Computed values

With DFT (r2SCAN), we obtain for interstitial Al in zinc-blende GeSi (F-43m) (ordered model, charge +1) a nearest-neighbor Al–Si distance (4 Si atoms) of 2.50 Å, a spring constant along the Al–Si axis for each of the 4 nearest Si atoms of 4.7 eV/Å², a nearest-neighbor Al–Ge distance (6 Ge atoms) of 2.84 Å and a spring constant along the Al–Ge axis for each of the 6 nearest Ge atoms of 1.8 eV/Å².